DFT results

Crystal	Symmetry	System	Method	DOS near EF (about ±0.4 eV) [states/eV per atom]
ZnNi2Se4	I41/amd, tetragonal	point defect Ga_Zn, 1 of 4 replaced	HSE12	0.430
Pt2AgSe4	I41/amd, tetragonal	-	r2SCAN+SOC	0.471
LaAg2Al3	P6/mmm, hexagonal	point defect Zr_La, 1 of 9 replaced	r²SCAN	0.286
BaAl4	I4/mmm	Si substituting for Al (5-fold site), under -1.5% of biaxial strain in the (001) plane, 1 in 20	GGA-PBEsol	0.351
Ti3C2Si MAX phase	-	point defect Ge_C, 1 of 16 replaced	LDA	0.328
NbW2S5Te	-	2D sheet	GFN1-xTB (tight binding)	0.507
Pd7CuAs2	I4/mmm, tetragonal	point defect Ge_As, 1 of 6 replaced	AM05	0.476
Ti6O	C2/m	-	vdW-DF2	0.973
HfTa2Pt2S10	P-1, triclinic	-	r2SCAN+D3(BJ)+SOC	0.288
Ta8Au	C2/m	-	GGA-PBEsol	0.824
Ti4MnCu	P4/mmm, tetragonal	point defect Zr_Ti (13-fold site), 1 of 16 replaced	HSE06	0.727
Sc2SbSe	R-3m, rhombohedral	point defect Mo_Sc, 1 of 14 replaced	N12	0.498